When Y3Pt2 (No. 148) is calculated with r2SCAN, the interband ε2 at 0.5 eV is 86, the interband ε2 at 0.75 eV is 52, the interband ε2 at 1 eV is 39, the interband ε2 at 1.25 eV is 29, the interband ε2 at 1.5 eV is 24 and the interband ε2 at 2 eV is 16.
We ran r2SCAN on SnNbS2 (No. 194) and found that its interband ε2 at 0.5 eV is 19, its interband ε2 at 0.75 eV is 8.3, its interband ε2 at 1 eV is 13, its interband ε2 at 1.25 eV is 8.7, its interband ε2 at 1.5 eV is 8.4 and its interband ε2 at 2 eV is 9.3.
When BaYB12 (P4/mmm) is calculated with r2SCAN, the interband ε2 at 3 eV is 4.8 and the interband ε2 at 5 eV is 8.6.
We ran r2SCAN on NiAs-type titanium monoarsenide and found that its interband ε2 at 3 eV is 13 and its interband ε2 at 5 eV is 9.5.
We ran r2SCAN on Cu7Ag (C2/m) and found that its interband ε2 at 0.5 eV is 11, its interband ε2 at 0.75 eV is 2.9, its interband ε2 at 1 eV is 1.3, its interband ε2 at 1.25 eV is 0.64, its interband ε2 at 1.5 eV is 0.43 and its interband ε2 at 2 eV is 6.9.
We ran r2SCAN on NbVMo (Imma) and found that its interband ε2 at 3 eV is 22 and its interband ε2 at 5 eV is 16.
When SrPdCuZn2 (No. 44) is calculated with r2SCAN, the interband ε2 at 3 eV is 7.1 and the interband ε2 at 5 eV is 3.0.
We ran r2SCAN on Y2InAl (No. 123) and found that its interband ε2 at 0.5 eV is 11, its interband ε2 at 0.75 eV is 14, its interband ε2 at 1 eV is 24, its interband ε2 at 1.25 eV is 41, its interband ε2 at 1.5 eV is 39 and its interband ε2 at 2 eV is 27.
When Ba2Cu4Zn5 (No. 12) is calculated with r2SCAN, the interband ε2 at 3 eV is 7.6 and the interband ε2 at 5 eV is 4.0.
When BaLaNi2 (No. 38) is calculated with r2SCAN, the interband ε2 at 0.5 eV is 59, the interband ε2 at 0.75 eV is 39, the interband ε2 at 1 eV is 31, the interband ε2 at 1.25 eV is 25, the interband ε2 at 1.5 eV is 21 and the interband ε2 at 2 eV is 17.
When Fe2Rh (P-3m1) is calculated with r2SCAN, the interband ε2 at 3 eV is 22 and the interband ε2 at 5 eV is 7.0.
When Sc6Zn2CN (Fm-3m) is calculated with r2SCAN, the interband ε2 at 0.5 eV is 18, the interband ε2 at 0.75 eV is 15, the interband ε2 at 1 eV is 14, the interband ε2 at 1.25 eV is 13, the interband ε2 at 1.5 eV is 11 and the interband ε2 at 2 eV is 19.
We ran r2SCAN on Y2Rh2In3 (No. 12) and found that its interband ε2 at 0.5 eV is 54, its interband ε2 at 0.75 eV is 46, its interband ε2 at 1 eV is 35, its interband ε2 at 1.25 eV is 22, its interband ε2 at 1.5 eV is 17 and its interband ε2 at 2 eV is 13.
When LaTiTaIr2 (No. 119) is calculated with r2SCAN, the interband ε2 at 3 eV is 12 and the interband ε2 at 5 eV is 13.
We ran r2SCAN on Ti2Co2RhIrSi2 (No. 115) and found that its interband ε2 at 3 eV is 25 and its interband ε2 at 5 eV is 15.
When Ir3Ga2Al (P4/mmm) is calculated with r2SCAN, the interband ε2 at 0.5 eV is 32, the interband ε2 at 0.75 eV is 29, the interband ε2 at 1 eV is 29, the interband ε2 at 1.25 eV is 23, the interband ε2 at 1.5 eV is 21 and the interband ε2 at 2 eV is 16.
When TaCo4B2 (Cmmm) is calculated with r2SCAN, the interband ε2 at 3 eV is 17 and the interband ε2 at 5 eV is 7.3.
We ran r2SCAN+rVV10 on Hg4TeSe2S (No. 121) and found that its interband ε2 at 0.5 eV is 4.5, its interband ε2 at 0.75 eV is 4.3, its interband ε2 at 1 eV is 4.2, its interband ε2 at 1.25 eV is 4.2, its interband ε2 at 1.5 eV is 4.5 and its interband ε2 at 2 eV is 7.0.
When Hf2MoAl (P4/mmm) is calculated with r2SCAN, the interband ε2 at 3 eV is 25 and the interband ε2 at 5 eV is 9.4.
We ran r2SCAN on BaMgPtAl (No. 160) and found that its interband ε2 at 0.5 eV is 37, its interband ε2 at 0.75 eV is 21, its interband ε2 at 1 eV is 19, its interband ε2 at 1.25 eV is 22, its interband ε2 at 1.5 eV is 17 and its interband ε2 at 2 eV is 9.1.
We ran r2SCAN on HfZrMnFe (No. 216) and found that its interband ε2 at 3 eV is 13 and its interband ε2 at 5 eV is 12.
We ran r2SCAN on Sc2Pd4InSn (No. 166) and found that its interband ε2 at 3 eV is 11 and its interband ε2 at 5 eV is 12.
When YHfIn6 (No. 123) is calculated with r2SCAN, the interband ε2 at 3 eV is 13 and the interband ε2 at 5 eV is 8.2.
We ran r2SCAN on Y3MgRhPt2Zn2 (No. 38) and found that its interband ε2 at 3 eV is 12 and its interband ε2 at 5 eV is 6.7.